Calculated properties

## α-germanium, defect pair of a substitutional sulfur impurity and an oxygen interstitial (S<sub>Ge</sub>–O<sub>i</sub>), at the measured lattice, charge +2, Cs symmetry, atom: the defect's O, with 2 Ge as neighbours
DFT (r2SCAN) results
Ge–O–Ge valence angle: 132 deg